Simulation summary

Calculations on 2H-niobium disulfide (under biaxial strain of +2.25% in the (0001) plane) with N12 yield a density of states within about 0.2 eV of the Fermi level of 1.024 states/eV per atom.
Calculations on Fe₆SnGe (#123) with DFT-r2SCAN yield a density of states within about 0.2 eV of the Fermi level of 0.402 states/eV per atom, a spin polarisation near the Fermi level of -8.92 % and a largest spin moment on one atom of 2.751 μB.
With DFT-HSE06, we obtain for AuZnGa₂ (#63) (fixed CuZnGa₂ cell) a density of states within about 0.2 eV of the Fermi level of 0.236 states/eV per atom.
With r²SCAN+SOC, we obtain for Ru2CuAl (P4/mmm) a density of states within about 0.2 eV of the Fermi level of 0.756 states/eV per atom.
Calculations on Pt₂Co₅Ni₃ (#156) with BEEF-vdW yield a density of states within about 0.2 eV of the Fermi level of 1.109 states/eV per atom, a spin polarisation near the Fermi level of -71.70 % and a largest spin moment on one atom of 1.873 μB.
With DFT (LDA), we obtain for LiYbAu2P2 (P-3m1) (on the lattice of LiYbCu2P2) (remark: doubtful: differences from other cells or methods may come from unequal k-meshes, smearings or other settings) a density of states within about 0.2 eV of the Fermi level of 0.081 states/eV per atom.
With v2-sregTM, we obtain for Sr₂Au₄AgSn₃ (#115) (under biaxial strain of +1% in the (001) plane) a density of states within about 0.2 eV of the Fermi level of 0.357 states/eV per atom.
Calculations on WPd4 (I4/m) with DFT (LDA) (remark: doubtful: the average over energy may be far from the value at the Fermi level itself, and can even change the other way) yield a density of states within about 0.2 eV of the Fermi level of 0.762 states/eV per atom.
Calculations on PbNbO3 (Pm-3m) (on the lattice of PbTiO3) with DFT-PBEsol yield a density of states within about 0.2 eV of the Fermi level of 0.361 states/eV per atom.
Calculations on TaWMo₄RhIr (#25) with DFT-r2SCAN yield a density of states within about 0.2 eV of the Fermi level of 1.067 states/eV per atom.
Calculations on L12 TiCo₃ (#221) with DFT-PBEsol (remark: doubtful) yield a density of states within about 0.2 eV of the Fermi level of 1.385 states/eV per atom and a spin polarisation near the Fermi level of -35.98 %.
Calculations on La₂Pt₃Ag₃ (#38) (ε_biax = +3.6% in the (001) plane, all other strains zero) with DFT-PBEsol yield a density of states within about 0.2 eV of the Fermi level of 0.508 states/eV per atom, an energy relative to the unstrained cell of 37.27 meV/atom and a mean in-plane stress, positive in tension of 7.347 GPa.
With rev-vdW-DF2, we obtain for Bi2AsSe2 (C2/m) (on the lattice of Sb2AsSe2) a density of states within about 0.2 eV of the Fermi level of 0.108 states/eV per atom.
With DFT-PBEsol, we obtain for ReIr₃ (#194) (remark: doubtful) a density of states within about 0.2 eV of the Fermi level of 0.779 states/eV per atom.
Calculations on CaFeNiSi₂ (#119) (under biaxial strain of -1% in the (001) plane) with r²SCAN-L (remark: doubtful: the average over energy may be far from the value at the Fermi level itself, and can even change the other way) yield a density of states within about 0.2 eV of the Fermi level of 0.423 states/eV per atom.
With DFT-HSE06, we obtain for SrPdSb (#194) a density of states within about 0.2 eV of the Fermi level of 0.445 states/eV per atom, an elastic constant C11 of 93.72 GPa, an elastic constant C12 of 104.7 GPa, an elastic constant C13 of 25.80 GPa, an elastic constant C33 of 70.58 GPa and an elastic constant C44 of 22.25 GPa.
With MS0, we obtain for NdPt2SiGe (I4mm) (+3.6% shear strain between [001] and [100]) a density of states within about 0.2 eV of the Fermi level of 0.755 states/eV per atom, a spin polarisation near the Fermi level of 0.90 % and a largest spin moment on one atom of 2.654 μB.
Calculations on PuRu₃B₂ (#191) with MS-PBEl yield a density of states within about 0.2 eV of the Fermi level of 1.115 states/eV per atom, a spin polarisation near the Fermi level of 56.98 % and a largest spin moment on one atom of 4.875 μB.
With DFT-r2SCAN, we obtain for Co3Pt2Al3 (R-3m) a density of states within about 0.2 eV of the Fermi level of 0.488 states/eV per atom, a spin polarisation near the Fermi level of -42.80 % and a largest spin moment on one atom of 1.935 μB.
Calculations on W₂NbS₅Te (#156) with GFN1-xTB (tight binding) yield a density of states within about 0.2 eV of the Fermi level of 0.528 states/eV per atom, a shear modulus (Hill average) of 28.60 GPa, a Young's modulus (Hill average) of 75.14 GPa, an elastic constant C11 of 170.2 GPa, an elastic constant C12 of 33.03 GPa and an elastic constant C13 of 21.21 GPa.
Calculations on CrVHfN₃ (#156) with DFT (LDA) yield a density of states within about 0.2 eV of the Fermi level of 0.534 states/eV per atom, a spin polarisation near the Fermi level of 4.53 % and a largest spin moment on one atom of 1.876 μB.
With DFT-HSE06, we obtain for AuAg₂Sb₄ (#12) a density of states within about 0.2 eV of the Fermi level of 0.286 states/eV per atom.
With DFT-PBEsol, we obtain for Sc₂TiInO₆ (#146) (under 2 GPa) a density of states within about 0.2 eV of the Fermi level of 0.415 states/eV per atom, a spin polarisation near the Fermi level of 71.74 % and a largest spin moment on one atom of 0.638 μB.
Calculations on SrCaPd₂Cd₄Si₂ (#5) with r²SCAN-L yield a density of states within about 0.2 eV of the Fermi level of 0.496 states/eV per atom.